First-principles data

Task: estimate the DFT-PBEsol result for a (110) slab of LaNb2O6 (space group No. 12) (film 7.3 angstroms in thickness).
Answer: ionization energy 4.17 eV

Task: estimate the DFT (LDA) result for a (100) slab of Ga2In3Sb5 (space group No. 119) (film 9.0 angstroms in thickness).
Answer: ionization energy 4.65 eV

Q: What does DFT-r2SCAN give for a (100) slab of B2LaNRh2 (space group No. 139) (film 3.9 angstroms in thickness)?
A: The ionization energy is 3.96 eV.

Q: What does DFT-HSE06 give for a (11-20) slab of CdSe2TeZn2 (space group No. 156) (film 8.4 angstroms in thickness)?
A: The ionization energy is 6.11 eV.

Q: What does DFT (LDA) give for Pb substituting for Sn (next to 4 S and 2 Se) in a sheet of HfSn2S3Se3 (16.7% Pb)?
A: The ionization energy is 6.23 eV.

Q: What does DFT-PBEsol give for a (100) slab of PdRb2SSe (space group No. 36) (film 7.4 angstroms in thickness)?
A: The ionization energy is 2.81 eV.

Q: What does HLE16 give for the (110) surface of half-Heusler ScNiBi (space group F-43m) (10.9 Å film)?
A: The ionization energy is 4.16 eV.

Q: What does HSE12s give for a sheet of LiH2N?
A: The ionization energy is 5.43 eV.

Task: estimate the rVV10 result for a (010) slab of lanthanum indate (LaInO3) (space group No. 11) (film 8.2 angstroms in thickness).
Answer: ionization energy 5.40 eV

Task: estimate the HSEsol result for a (001) slab of lanthanum tantalate (LaTaO4) (space group No. 88) (film 11.5 angstroms in thickness).
Answer: ionization energy 7.97 eV

Task: estimate the DFT-r2SCAN result for a (100) film of Ba2Cu2O3 (about 13 Å thick (on the ordered crystal's own axes), with Pb for the outermost Ba).
Answer: ionization energy 4.35 eV

Task: estimate the EV93 result for the (10-11) surface of α-quartz GeO2 (space group P3121) (10.3 Å film).
Answer: ionization energy 6.99 eV

Task: estimate the DFT (LDA) result for a 2D form of Ga3S2Se (space group No. 8) (1 layer thick) (remark: doubtful).
Answer: ionization energy 5.94 eV

Task: estimate the DFT-PBEsol result for a (11-20) slab of CdS4Zn3 (space group No. 160) (film 5.8 angstroms in thickness).
Answer: ionization energy 6.08 eV

Q: What does DFT-PBEsol give for the (11-20) surface of NiGeO3 (space group R-3) (7.4 Å film)?
A: The ionization energy is 6.31 eV.

Task: estimate the DFT-r2SCAN result for a (010) slab of Br3Rb2Tl (space group No. 71) (film 10.1 angstroms in thickness).
Answer: ionization energy 5.71 eV